First-principles data

| compound | symmetry | system | functional | remark | result |
|---|---|---|---|---|---|
| Ni3Si | Pm-3m | Os migration by the vacancy mechanism, on Ni's site, paired with a vacancy of Ni, rich limits set by the pure elements or spontaneous vacancies, ignoring other compounds | RPBE on r2SCAN geometries | the same calculation in r2SCAN missed its lab check; diffusion in real samples may be far faster | activation energy of diffusion with equilibrium vacancies, Ni-rich 2.52 eV; activation energy of diffusion with equilibrium vacancies, Si-rich 1.95 eV |
| aluminum (Al) | Fm3̄m | vacancy-mediated ruthenium diffusion, replacing aluminum, with an aluminum-site vacancy as its partner | RPBE on r2SCAN geometries | the same calculation in r2SCAN missed its lab check on differences between solutes | intrinsic diffusion activation energy (equilibrium vacancies) 2.40 eV; Q at fixed vacancy concentration 1.85 eV |
| diniobium nitride (Nb₂N) | P3̄1m | vacancy-mediated sodium diffusion, Nb-site species + V_Nb pair, chemical-potential range cut off by elemental precipitation or spontaneous vacancies, stability against other compounds not imposed | PBEsol on r2SCAN geometries | the same calculation in r2SCAN missed its lab check; diffusion in real samples may be far faster | activation energy of diffusion with equilibrium vacancies, Nb-rich 6.49 eV; activation energy of diffusion with equilibrium vacancies, N-rich 4.88 eV |
| tantalum (Ta) | Im3̄m | vacancy-mediated hafnium diffusion, replacing tantalum, with a tantalum-site vacancy as its partner | RPBE on r2SCAN geometries | the same calculation in r2SCAN missed its lab check on differences between solutes | intrinsic diffusion activation energy (equilibrium vacancies) 3.27 eV; Q at fixed vacancy concentration 0.32 eV |
| ditungsten carbide (W₂C) | P3̄1m | vacancy-mediated lithium diffusion, W-site species + V_W pair, chemical-potential range cut off by elemental precipitation or spontaneous vacancies, stability against other compounds not imposed | PBEsol on r2SCAN geometries | the same calculation in r2SCAN missed its lab check; diffusion in real samples may be far faster | activation energy of diffusion with equilibrium vacancies, W-rich 4.87 eV; activation energy of diffusion with equilibrium vacancies, C-rich 4.76 eV |
| Al₃Ru₂ | I4/mmm | vacancy-mediated tantalum diffusion, initial Ta substitution on the Ru sublattice with an Ru vacancy, most stable pair places Ta on an Al site, chemical-potential bounds set by the pure elements or zero vacancy formation energy, no other compounds considered | PBEsol on r2SCAN geometries | the same calculation in r2SCAN missed its lab check; an upper bound; diffusion in real samples may be far faster | activation energy of diffusion with equilibrium vacancies, Ru-rich 5.53 eV; activation energy of diffusion with equilibrium vacancies, Al-rich 3.86 eV |
| trimolybdenum silicide (Mo₃Si) | Pm3̄n | vacancy-mediated yttrium diffusion, Mo-site species + V_Mo pair, chemical-potential range cut off by elemental precipitation or spontaneous vacancies, stability against other compounds not imposed | r²SCAN | this method missed its lab check; diffusion in real samples may be far faster | activation energy of diffusion with equilibrium vacancies, Mo-rich 4.97 eV; activation energy of diffusion with equilibrium vacancies, Si-rich 4.52 eV |
| NbAl3 | I4/mmm | Be migration by the vacancy mechanism, on Al's site, paired with a vacancy of Al, rich limits set by the pure elements or spontaneous vacancies, ignoring other compounds | RPBE on r2SCAN geometries | the same calculation in r2SCAN missed its lab check; diffusion in real samples may be far faster | activation energy of diffusion with equilibrium vacancies, Nb-rich 2.74 eV; activation energy of diffusion with equilibrium vacancies, Al-rich 3.30 eV |
| vanadium aluminum carbide (V₂AlC) | P6₃/mmc | vacancy-mediated zirconium diffusion, replacing aluminum, with an aluminum-site vacancy as its partner | optB86b-vdW on r2SCAN geometries | the same calculation in r2SCAN missed its lab check; an upper bound; diffusion in real samples may be far faster | diffusion activation energy at the equilibrium vacancy concentration, bulk Al reference 3.66 eV |
| molybdenum phosphide (MoP) | P6̄m2 | vacancy-mediated platinum diffusion, Mo-site species + V_Mo pair, chemical-potential range cut off by elemental precipitation or spontaneous vacancies, stability against other compounds not imposed | RPBE on r2SCAN geometries | the same calculation in r2SCAN missed its lab check; a structure wasn't relaxed in its final electronic state; a saddle isn't fully relaxed; an upper bound; diffusion in real samples may be far faster | activation energy of diffusion with equilibrium vacancies, Mo-rich 5.42 eV; activation energy of diffusion with equilibrium vacancies, P-rich 4.17 eV |
| AlTi₂N | P6₃/mmc | vacancy-mediated iridium diffusion, replacing aluminum, with an aluminum-site vacancy as its partner | r²SCAN | this method missed its lab check; diffusion in real samples may be far faster | diffusion activation energy at the equilibrium vacancy concentration, bulk Al reference 4.15 eV |
| Ni2Al3 | P-3m1 | Zn migration by the vacancy mechanism, on Al's site, paired with a vacancy of Al, rich limits set by the pure elements or spontaneous vacancies, ignoring other compounds | optB86b-vdW on r2SCAN geometries | the same calculation in r2SCAN missed its lab check; an upper bound; diffusion in real samples may be far faster | activation energy of diffusion with equilibrium vacancies, Ni-rich 2.55 eV; activation energy of diffusion with equilibrium vacancies, Al-rich 3.58 eV |